Calculated properties

With DFT (PBEsol), we obtain for Cs2TiF4Cl2 [No. 12] a lowest optical phonon at the zone centre (negative if imaginary) of 44.45 cm⁻¹.